Simulation summary

r2SCAN+rVV10 gives C2H4O6P2Sn2 (P21/c) a CBM effective mass of 1.40 m_0.
r²SCAN predicts that Zr₃Hf₂Sc (P-62m) has a lightness in the CIE L*a*b* color space of 82, a colour parameter a* of -1, a b* value of 3 and a C* value in CIELAB color space of 3.
r2SCAN+rVV10 predicts that Ti₅CsTe₈ (C2/m) has a bulk resistivity times mean free path along the axis where the product is largest of 146 ×10⁻¹⁶ Ω m² and a spin polarisation of the current of 82 %.
r2SCAN + SOC predicts that W₃CeRb₂O₁₂ (R-3m) has a valence-band spin-splitting energy of 0.00 meV, an α (VB spin splitting) of 0.00 eV Å, a conduction-band spin splitting of 0.00 meV and a conduction-band spin-splitting coefficient α of 0.00 eV Å.
r²SCAN gives Pd₂CeBaAs₂ (P-3m1) a formation energy of -1.23 eV/atom.
HSE predicts that PaAsSe (I4/mmm) has a calculated electronic band gap of 0.00 eV.
r2SCAN+U predicts that Cr₂BiBaO₈ (C2/m) has a spontaneous magnetization of 0.055 T and a spin polarization at E_F of 100 %.
r²SCAN predicts that double perovskite WMgGdNaO₆ has an elastic constant C11 of 241 GPa, an elastic constant C12 of 94.0 GPa, an elastic constant C13 of 91.8 GPa, an elastic constant C22 of 231 GPa, an elastic constant C23 of 90.0 GPa and an elastic constant C33 of 229 GPa.
r2SCAN+U gives V₃LiNa₄O₈ (C2/m) an electron effective mass along a of 12 m_0 and an electron mass parallel to the b-axis of 20 m_0.
r²SCAN predicts that Al₂PdIr₂CoTi₂ (P-4m2) has a net magnetization of 0.00 μB/atom.
r²SCAN gives albite AlNaSi₃O₈ an elastic constant C24 of -25.1 GPa, an elastic constant C25 of -5.6 GPa, an elastic constant C26 of 0.1 GPa, an elastic constant C34 of -15.0 GPa, an elastic constant C35 of -5.2 GPa and an elastic constant C36 of 2.1 GPa.
r2SCAN+U gives Sn₃MnSr₄O₁₂ (Im-3m) a θ_CW of -0.69 K.
r²SCAN gives RuAgF₅ (C2/c) a hole effective mass along the b axis of 3.7 m_0 and a hole effective mass at 15 degrees from the direction perpendicular to the ab plane of 27 m_0.
r²SCAN gives Zr2B3 (Cmcm) a zirconium 4d density of states at the Fermi energy per eV per zirconium atom of 0.64 and a boron 2p density of states at the Fermi energy per eV per boron atom of 0.11.
r²SCAN gives Nb₃C₂As (P6₃/mmc) a reflectance at 450 nm of 55 %, a reflectance at 550 nm of 64 %, a reflectance at 633 nm of 65 % and a reflectance at 650 nm of 64 %.
r2SCAN+rVV10 predicts that ZnSb2F12 (P-1) has an electron effective mass m* along a direction tilted 12° from the reciprocal axis b* of 0.62 m_0, an electron mass 6° off the a-axis of 0.68 m_0 and an electron effective mass at 8° from the normal to the ab plane of 0.76 m_0.
r²SCAN predicts that MgYLa₆ (P4/mmm) has a plasma frequency of 2.20 eV, a Fermi velocity v_F (rms) of 2.40 ×10⁵ m/s, a product of resistivity and mean free path of 27.2 ×10⁻¹⁶ Ω m², a smallest intraband plasma frequency of 2.19 eV, a largest intraband plasma frequency of 2.22 eV and a ρ × λ (best axis) of 26.6 ×10⁻¹⁶ Ω m².
r²SCAN gives Zr2TiIr2In3 (Amm2) a V/N of 19.4 Å3/atom.
r²SCAN gives CeP₅ (P2₁/m) a net magnetization of 0.00 μB/atom.
r²SCAN gives AuPtMn₂Sb₂ (R3m) (remark: metallic, and in good metals electrons carry most of the heat) a bulk modulus divided by modulus of rigidity of 3.29, a speed of longitudinal sound waves of 3.82 km s⁻¹, a transverse speed of sound of 1.78 km s⁻¹, an average sound velocity of 2.00 km s⁻¹, a Debye temperature of 216 K and a minimum lattice thermal conductivity κ_min of 0.54 W/m-K.
r²SCAN predicts that Pd₂RhSrB (P4/mmm) has a plasma frequency of 3.09 eV, a Fermi velocity v_F (rms) of 5.17 ×10⁵ m/s, a product of resistivity and mean free path of 32.5 ×10⁻¹⁶ Ω m², a smallest intraband plasma frequency of 2.85 eV, a largest intraband plasma frequency of 3.50 eV and a ρ × λ (best axis) of 25.0 ×10⁻¹⁶ Ω m².
r2SCAN+rVV10 predicts that IrRb₂N₂ (P-3m1) has a formation energy of -0.10 eV/atom.
r²SCAN gives Ni3Pt (I4/mmm) a plasma frequency of 5.83 eV, a Fermi velocity v_F (rms) of 3.53 ×10⁵ m/s, a product of resistivity and mean free path of 6.61 ×10⁻¹⁶ Ω m², a smallest intraband plasma frequency of 5.64 eV, a largest intraband plasma frequency of 5.92 eV and a ρ × λ (best axis) of 6.50 ×10⁻¹⁶ Ω m².
HSE predicts that InAu₅Cu₂ (I4/mmm) has a calculated electronic band gap of 0.00 eV.
r2SCAN+rVV10 shifted to the HSE06 gap gives AgLaTe₂ (P2₁/c) a refractive index in the long-wavelength limit of 2.94, a high-frequency dielectric constant of 8.64, an index of refraction n for 589 nm light of 3.72, a Δn (long-wavelength limit) of 0.130, a birefringence at 589 nm of 0.534 and a direct optical absorption onset E_onset at 1 μm⁻¹ of 2.10 eV.
r2SCAN+rVV10 predicts that Ag₂NaRbSe₂ (P-3m1) has a magnitude of C_Q(Na) of 0.706 MHz, a maximum sodium nuclear quadrupole resonance (NQR) frequency of 0.353 MHz, a principal EFG component V_zz at the Ag site of 13.5 ×10²¹ V/m², a silver electric field gradient (EFG) asymmetry parameter of 0.00, a principal EFG component V_zz at the Se site of -14.6 ×10²¹ V/m² and a selenium electric field gradient (EFG) asymmetry parameter of 0.00.
r²SCAN predicts that TiAu (P4/mmm) has a plasma frequency of 5.88 eV, a Fermi velocity v_F (rms) of 5.48 ×10⁵ m/s, a product of resistivity and mean free path of 8.17 ×10⁻¹⁶ Ω m², a smallest intraband plasma frequency of 5.28 eV, a largest intraband plasma frequency of 6.15 eV and a ρ × λ (best axis) of 7.65 ×10⁻¹⁶ Ω m².
r²SCAN predicts that Ir₂Mg₅ (P6₃/mmc) has a bulk resistivity times mean free path along the axis where the product is largest of 32.7 ×10⁻¹⁶ Ω m².
r2SCAN+rVV10 gives FeRbS₂ (Immm) a principal EFG component V_zz at the Rb site of 4.07 ×10²¹ V/m², a rubidium electric field gradient (EFG) asymmetry parameter of 0.09, a magnitude of C_Q(Rb) of 13.1 MHz, a maximum rubidium nuclear quadrupole resonance (NQR) frequency of 6.58 MHz, a principal EFG component V_zz at the Fe site of -2.42 ×10²¹ V/m² and an iron electric field gradient (EFG) asymmetry parameter of 0.18.
r²SCAN gives Zn₂NF (zinc nitride fluoride) (Pna2₁) a VB1–VB2 splitting of 0.00 eV.
r²SCAN predicts that MnHfSi (P-62m) has a logarithmic volume derivative of the magnetic moment of 1.12 and a K of 140 GPa.
r²SCAN gives Ba8Ge2P (C2/m) an occupation n_5p per Ba atom of 6.0, a barycentre of the filled part of the Ba 5p band referenced to the Fermi energy of -14.45 eV, an occupation n_4s per Ge atom of 1.8, a barycentre of the filled part of the Ge 4s band referenced to the Fermi energy of -7.37 eV, an occupation n_4p per Ge atom of 4.3 and a barycentre of the filled part of the Ge 4p band referenced to the Fermi energy of -1.20 eV.